First-principles data

| Formula | Symmetry | Functional | Result |
|---|---|---|---|
| tetragonal Ca2RhPd3Sn4 | P-4m2, #115 | DFT-r2SCAN | shear modulus μ 21.3 GPa; Young's modulus 59.1 GPa; Poisson's ratio (μ) 0.39; calculated density 7.41 g cm⁻³; bulk modulus under hydrostatic loading 82.3 GPa; universal elastic anisotropy (AU) 0.47 |
| tetragonal Sr2Au3Sn4Ge | P-4m2, #115 | DFT-r2SCAN | ΔHf -0.51 eV/atom |
| orthorhombic Bi2MoO6 | - | DFT-r2SCAN | bulk modulus 46 GPa |
| cubic TaMnRuRh | F-43m, #216 | DFT-r2SCAN | N(EF) including spin-orbit coupling 0.17 per eV per atom; E_coh with spin-orbit coupling 6.05 eV/atom |
| monoclinic LaNi2B2 | C2/c, #15 | DFT-r2SCAN | shortest B–B bond length 1.77 angstrom; NN Ni–B separation 2.04 angstrom; NN La–B separation 2.81 angstrom |
| monoclinic Y2Co2SnGeC | Cm, #8 | DFT-r2SCAN | N(EF) including spin-orbit coupling 0.46 per eV per atom |
| Zr2CuGa2 | C2/m | DFT-r2SCAN | absorptive part of the interband relative permittivity at 0.5 eV 41; absorptive part of the interband relative permittivity at 0.75 eV 44; absorptive part of the interband relative permittivity at 1 eV 35; absorptive part of the interband relative permittivity at 1.25 eV 29; absorptive part of the interband relative permittivity at 1.5 eV 22; absorptive part of the interband relative permittivity at 2 eV 15 |
| tetragonal La4Ge2Te | I-42d, #122 | DFT-r2SCAN | n(La 5d) per atom summed over filled states 2.1; occupied La 5d band center relative to the Fermi level -2.05 eV; n(La 4f) per atom summed over filled states 0.1; occupied La 4f band center relative to the Fermi level -1.48 eV; n(Ge 4s) per atom summed over filled states 1.4; occupied Ge 4s band center relative to the Fermi level -7.83 eV |
| tetragonal TlBa2Cr2F11 | I4/mmm, #139 | r2SCAN+U | net magnetization 0.00 Bohr magnetons per atom |
| orthorhombic SrAg2Ga6 | Immm, #71 | DFT-r2SCAN | absorptive part of the interband relative permittivity at 0.5 eV 35; absorptive part of the interband relative permittivity at 0.75 eV 32; absorptive part of the interband relative permittivity at 1 eV 28; absorptive part of the interband relative permittivity at 1.25 eV 23; absorptive part of the interband relative permittivity at 1.5 eV 25; absorptive part of the interband relative permittivity at 2 eV 31 |
| NaSbTeO6 | P-31c | DFT-r2SCAN | energy above the convex hull 0.0 meV/atom; cohesive energy 4.01 eV/atom; calculated density 5.06 g cm⁻³; formation energy per atom including spin-orbit coupling -1.454 eV/atom |
| tetragonal LaY4Cu5 | P4/mmm, #123 | DFT-r2SCAN | NN Y–Cu separation 2.95 angstrom; NN La–Cu separation 3.18 angstrom |
| orthorhombic MnFe3 | Imm2, #44 | DFT-r2SCAN | local magnetic moment on Mn 3.56 μ_B |
| monoclinic Tl3Mg2PaS6 | C2/m, #12 | DFT-r2SCAN | electron band mass 2.50 m_0 |
| triclinic rhenium ditelluride (ReTe2) | P-1, #2 | r2SCAN+rVV10 | n(Re 5d) per atom summed over filled states 6.1; normalized first moment of the occupied Re 5d projected density of states about the VBM -2.86 eV; n(Te 5s) per atom summed over filled states 1.8; normalized first moment of the occupied Te 5s projected density of states about the VBM -11.68 eV; n(Te 5p) per atom summed over filled states 4.1; normalized first moment of the occupied Te 5p projected density of states about the VBM -3.55 eV |
| rhombohedral Li3Si9B36C | R3m, #160 | DFT-r2SCAN | EFG Vzz (Li) -0.07 ×10²¹ V/m²; lithium electric field gradient (EFG) asymmetry parameter 0.84; Li quadrupolar coupling constant CQ (absolute value) 0.067 MHz; position of the highest-frequency peak in the lithium NQR spectrum 0.037 MHz; EFG Vzz (C) -1.18 ×10²¹ V/m²; carbon electric field gradient (EFG) asymmetry parameter 0.00 |
| Cs4LaI7 | C2/m | r2SCAN+rVV10 | NN La–I separation 3.11 angstrom; NN Cs–I separation 3.70 angstrom |
| orthorhombic LaNi5Si2 | Immm, #71 | DFT-r2SCAN | shear modulus μ 66.6 GPa; Young's modulus 173 GPa; Poisson's ratio (μ) 0.30; calculated density 7.31 g cm⁻³; bulk modulus under hydrostatic loading 144 GPa; universal elastic anisotropy (AU) 0.62 |
| La2Au2Ga | P4/mbm | DFT-r2SCAN | absorptive part of the interband relative permittivity at 0.5 eV 65; absorptive part of the interband relative permittivity at 0.75 eV 46; absorptive part of the interband relative permittivity at 1 eV 41; absorptive part of the interband relative permittivity at 1.25 eV 32; absorptive part of the interband relative permittivity at 1.5 eV 23; absorptive part of the interband relative permittivity at 2 eV 16 |
| tetragonal Rh2InAl | P4/mmm, #123 | DFT-r2SCAN | absorptive part of the interband relative permittivity at 0.5 eV 26; absorptive part of the interband relative permittivity at 0.75 eV 23; absorptive part of the interband relative permittivity at 1 eV 21; absorptive part of the interband relative permittivity at 1.25 eV 20; absorptive part of the interband relative permittivity at 1.5 eV 17; absorptive part of the interband relative permittivity at 2 eV 15 |
| La2ZnIn3 | Cm | DFT-r2SCAN | ΔHf -0.62 eV/atom |
| tetragonal MgAu5Ge | P4/mmm, #123 | DFT-r2SCAN | cell volume per atom 18.3 Å³/atom |
| SrMg3Ni | Pm-3m | DFT-r2SCAN | stiffness coefficient c11 98.3 GPa; stiffness coefficient c12 10.9 GPa; stiffness coefficient c44 12.3 GPa |
| hexagonal Y3RuIn3Sn2 | P-62m, #189 | DFT-r2SCAN | n(In 5p) per atom summed over filled states 2.1; occupied In 5p band center relative to the Fermi level -3.06 eV; n(Sn 5s) per atom summed over filled states 1.3; occupied Sn 5s band center relative to the Fermi level -7.84 eV; n(Sn 5p) per atom summed over filled states 3.1; occupied Sn 5p band center relative to the Fermi level -2.58 eV |